First-principles data

compound  space group  case  theory  remark  ΔE_f [eV]
InGa3As2Sb2  Pm  Ga_{i}[0], 32-site supercell, all Δμ = 0 relative to the elemental phases  PBE+D3(BJ)  doubtful: it includes the strain energy of another functional's geometry  1.01
Cd6Se5Te  R3  neutral Se vacancy (site 3 of 3), 24-atom cell, from the pure elements  SevenNet-l3i5+D3(BJ) (machine-learned potential)  -  2.66
Y2AuCuSb4  P-4m2  Y_{Cu}[0], 32-site supercell, all Δμ = 0 relative to the elemental phases  PBEsol  -  -0.57
GaAl4Sb5  Imm2  neutral Ga-on-Al antisite (site 1 of 2), 30-atom cell, from the pure elements  PBEsol  -  -0.01
MgCd3Zn2O6  P3m1  O_{i}[0], 36-site supercell, all Δμ = 0 relative to the elemental phases  r2SCAN  -  0.99
Al2BAs3  P3m1  V_{Al}[0] (site 2 of 2), 24-site supercell, all Δμ = 0 relative to the elemental phases  MACE-MPA-0 (machine-learned potential)  -  2.32
LuSi2  P6/mmm  V_{Si}[0], in the silicon-rich limit, using a cell of 36 atoms  MACE-MPA-0 (machine-learned potential)  -  -1.26
ZrSSe  P6_3mc  Zr_{i}[0], 24-site supercell, all Δμ = 0 relative to the elemental phases  rev-vdW-DF2  doubtful: it includes the strain energy of another functional's geometry  -3.90
cubic spinel ZnIn2S4  -  Li_{i}[0], 28-site supercell, all Δμ = 0 relative to the elemental phases  PBE+D3(BJ)  doubtful: it includes the strain energy of another functional's geometry  -0.86
Ca2ZnN2  I4/mmm  Zn_{Ca}[0], 25-site supercell, all Δμ = 0 relative to the elemental phases  SevenNet-l3i5 (machine-learned potential)  -  2.83
ScInN2  R-3m  V_{N}[0] (next to 6 Sc), 32-site supercell, all Δμ = 0 relative to the elemental phases  r2SCAN  -  4.71
rock-salt InN  -  V_{N}[0], in the nitrogen-rich limit, using a cell of 32 atoms  PBEsol  doubtful  1.47
Al3N2P  P3m1  neutral N vacancy (site 1 of 4), 36-atom cell, from the pure elements  PBE  -  5.19
GeSi4  R3m  neutral Si vacancy (site 1 of 8), 40-atom cell, Si-rich  PBE  doubtful: it includes the strain energy of another functional's geometry  2.92
SrSc2ZrO6  Pmc21  neutral Sc vacancy, 40-atom cell, from the pure elements  PBEsol  -  12.96
Sn2GeSi3N8  Pm  V_{N}[0] (site 8 of 8), 28-site supercell, all Δμ = 0 relative to the elemental phases  rSCAN  doubtful: it includes the strain energy of another functional's geometry  5.44
body-centered cubic Ta  -  Ta_{i}[0], 32-site supercell, all Δμ = 0 relative to the elemental phases  PBE  doubtful: it includes the strain energy of another functional's geometry  7.03
BaAl2B2O7  R32  V_{O}[0] (2-fold site), 48-site supercell, all Δμ = 0 relative to the elemental phases  PBEsol  -  5.51
SnGe2SeTe2  P3m1  V_{Se}[0], 24-site supercell, all Δμ = 0 relative to the elemental phases  PBEsol  -  2.26
HfGeO4  Cmmm  neutral O interstitial, 24-atom cell, from the pure elements  PBE  -  1.44
Ag2CO3  P2_1/m  V_{O}[0] (3-fold site), 36-site supercell, all Δμ = 0 relative to the elemental phases  SevenNet-0 (machine-learned potential)  -  3.27
HfTaC2  R-3m  V_{Ta}[0], 28-site supercell, all Δμ = 0 relative to the elemental phases  r2SCAN  -  6.08
Cd3Be3S5Se  P3m1  V_{Cd}[0] (site 2 of 3), 36-site supercell, all Δμ = 0 relative to the elemental phases  PBEsol  -  3.03
Mo2CrN3  P-6m2  V_{Mo}[0], 24-site supercell, all Δμ = 0 relative to the elemental phases  MACE-MPA-0 (machine-learned potential)  -  0.93
WMoS3Te  P3m1  Te_{Mo}[0], 24-site supercell, all Δμ = 0 relative to the elemental phases  r²SCAN+rVV10  doubtful: it includes the strain energy of another functional's geometry  5.11
Sc4SnO8  C2/m  V_{O}[0] (next to 2 Sc and 1 Sn), 26-site supercell, all Δμ = 0 relative to the elemental phases  PBE  -  3.95
ε-HfH2  I4/mmm  neutral H vacancy, 48-atom cell, H-rich  optB86b-vdW  doubtful: it includes the strain energy of another functional's geometry  0.66
α-quartz SiO2  -  Li_{i}[0], in the silicon-rich limit, using a cell of 27 atoms  LDA  doubtful: it includes the strain energy of another functional's geometry  0.83
SiGe5N8  Pm  Si_{Ge}[0] (site 1 of 5), 42-site supercell, all Δμ = 0 relative to the elemental phases  r²SCAN+D3(BJ)  doubtful: it includes the strain energy of another functional's geometry  -2.42
GaAlNAs  P3m1  V_{Ga}[0] (4-fold site), 32-site supercell, all Δμ = 0 relative to the elemental phases  PBEsol  -  -0.07
Cd2SSe  P3m1  V_{Se}[0] (site 2 of 2), 32-site supercell, all Δμ = 0 relative to the elemental phases  PBE  doubtful: it includes the strain energy of another functional's geometry  2.45
MoSi2-type Hf2Cu  -  Hf_{Cu}[0], (001) biaxial strain ε = -1%, 27-atom cell, Cu-rich limit  PBEsol  -  2.69